We ran HISS on substitutional nitrogen (N_O) with additional hydrogen near the a-Al2O3/a-InGa3Zn2O8 heterointerface (6.3 Å into the a-InGa3Zn2O8 from interface 1) (remark: one site in one model; one charge is only metastable; the passivant doesn't stay bonded at the defect; includes a wider rearrangement of the stack; an unsure charge correction; the same calculation in HSE06 missed its lab check) and found that its transition level above valence band of amorphous InGa3Zn2O8 (+4/+3) is 5.19 eV.
When Zn on Hf's site near the interface of amorphous HfO2 on amorphous InGa3Zn2O8 (1.7 Å into the amorphous HfO2 from interface 1, at a site bonded to 6 O) is calculated with DFT (r2SCAN) (remark: one site in one model; involves a charge at which the stack's own anions bond to each other; not converged with the cell's size; the same calculation in HSE06 missed its lab check), the transition level above valence band of amorphous InGa3Zn2O8 (0/-2) is 1.22 eV.